First-principles data

r2SCAN gives tetragonal Ca2LaGeN (P4/mmm) a nearest-neighbour bond length d(Ca–N) of 2.40 Å, a nearest-neighbour bond length d(La–N) of 2.51 Å and a nearest-neighbour bond length d(La–Ge) of 3.40 Å.